Compound & Symmetry & Theory & Remark & Result \\
\hline
Cu$_{8}$Mg$_{3}$Sc & #156 & r²SCAN & - & states at the Fermi level per eV per atom of its element (Sc 3d) 1.47; states at the Fermi level per eV per atom of its element (Cu 3d) 0.13 \\
AlCu & #51 & r²SCAN & - & reflectance (450 nm) 74 %; reflectance (550 nm) 71 %; reflectance (633 nm) 68 %; reflectance (650 nm) 68 % \\
AlW$_{4}$V & #12 & r²SCAN & - & interband ε2 (0.5 eV) 58; interband ε2 (0.75 eV) 40; interband ε2 (1 eV) 37; interband ε2 (1.25 eV) 30; interband ε2 (1.5 eV) 27; interband ε2 (2 eV) 28 \\
Mo$_{2}$Ho$_{2}$C$_{3}$ & #12 & r²SCAN & - & shear modulus 86.1 GPa; Young's modulus 221 GPa; Poisson ratio 0.28; density 9.04 g/cm³; hydrostatic bulk modulus 169 GPa; universal anisotropy index 0.24 \\
LiNa$_{2}$CsH$_{4}$ & #63 & r²SCAN shifted to the HSE06 gap & - & onset of direct absorption at 1 per μm 4.20 eV; calculated onset above band gap 0.04 eV; onset of direct absorption at 10 per μm 5.06 eV; direct absorption at 589 nm 0.00 per μm; efficiency of an ideal solar cell 0.5 μm thick by direct absorption 0.0 % \\
FeLaSi & #129 & r²SCAN & metallic, and in good metals electrons carry most of the heat & bulk over shear modulus 2.04; longitudinal sound speed 4.17 km/s; transverse sound speed 2.27 km/s; mean sound speed 2.53 km/s; Debye temperature 275 K; minimum lattice thermal conductivity 0.64 W/(m K) \\
K2Al2As2O7 & P-3m1 & r²SCAN & - & electrons per atom (filled shells, As 4p) 1.8; band centre from the valence band top (filled shells, As 4p) -3.37 eV; electrons per atom (filled shells, O 2p) 5.1; band centre from the valence band top (filled shells, O 2p) -2.50 eV \\
V6AlAs & Pm-3 & r²SCAN & - & net moment 0.17 μB per atom \\
BaRhIn & C2/m & r²SCAN & - & elastic constant (C44) 20.2 GPa; elastic constant (C55) 14.1 GPa; elastic constant (C66) 28.7 GPa; elastic constant (C15) 3.6 GPa; elastic constant (C25) 6.6 GPa; elastic constant (C35) -10.1 GPa \\
KAgZrSe3 & Cmcm & r²SCAN+rVV10 shifted to the HSE06 gap & - & refractive index at long wavelengths 2.92; electronic permittivity 8.50; refractive index at 589 nm 3.40; birefringence at long wavelengths 0.499; birefringence at 589 nm 0.925; onset of direct absorption at 1 per μm 1.16 eV \\
Zn$_{3}$Ba$_{2}$Si & #69 & r²SCAN & - & absorption of a small sphere in water (400 to 700 nm) 25 μm²/μm³; absorption of a small sphere in water (700 to 1350 nm) 7.2 μm²/μm³ \\
Y2RhB6 & Pbam & r²SCAN & - & absorption of a small sphere in water (400 to 700 nm) 13 μm²/μm³; absorption of a small sphere in water (700 to 1350 nm) 6.2 μm²/μm³ \\
Pt$_{5}$Pd$_{5}$La$_{2}$ & #47 & r²SCAN & - & elastic constant (C11) 273 GPa; elastic constant (C12) 122 GPa; elastic constant (C13) 113 GPa; elastic constant (C22) 263 GPa; elastic constant (C23) 130 GPa; elastic constant (C33) 251 GPa \\
Y4PtTe2Se & P2/m & r²SCAN+rVV10 & - & unscreened plasma energy of free electrons 2.45 eV; least unscreened plasma energy over polarisations 2.03 eV; lowest plasmon 15.17 eV; sunlight absorbed by an opaque piece 62 %; daylight through a 10 nm film 56 %; width of hyperbolic range 0.00 eV \\
C12H8N2O4Pd & P21/c & r²SCAN + spin-orbit coupling & - & valence spin splitting 0.00 meV; valence spin splitting coefficient α 0.00 eV Å; conduction spin splitting 0.00 meV; conduction spin splitting coefficient α 0.00 eV Å \\
NaAgPdF6 & P-31c & HSE06 & - & calculated band gap 2.24 eV \\